Calculated properties

With Boltzmann equation in PET-OMat, on a structure that the potential relaxed and DFT didn't, we obtain for Ti4Sn (P2_1/m) (temperature: 300) an average phonon linewidth as a percentage of frequency at 300 K from a BTE calculation with a machine learning potential (MLP) of 1.54 %, a coherence fraction κC/κL at 300 K (MLIP, BTE) of 6.43 %, a four-phonon scattering fraction for heat-carrying phonons at 300 K (BTE, MLIP) of 4.6 % and a phonon mean free path at which the normalized cumulative κL reaches 0.5 (BTE with an MLFF, T = 300 K) of 24.1 nm.
With Boltzmann equation in PET-MAD, on a structure that the potential relaxed and DFT didn't, we obtain for Sc6Ni2In (Immm) (temperature: 300) an average phonon linewidth as a percentage of frequency at 300 K from a BTE calculation with a machine learning potential (MLP) of 2.11 %, a coherence fraction κC/κL at 300 K (MLIP, BTE) of 15.14 %, a four-phonon scattering fraction for heat-carrying phonons at 300 K (BTE, MLIP) of 9.4 % and a phonon mean free path at which the normalized cumulative κL reaches 0.5 (BTE with an MLFF, T = 300 K) of 17.7 nm.